Task: estimate the r²SCAN result for Sc3NS2 [P-3m1, no. 164].
Answer: ε1 at 633 nm -1.6 and ε2 at 633 nm 2.0

Q: What does r²SCAN give for Y2Zr2GaSb [I4mm]?
A: The average Bader volume of Y is 18.5 Å³, the average Bader volume of Zr is 20.7 Å³, the average Bader volume of Ga is 32.7 Å³ and the average Bader volume of Sb is 38.2 Å³.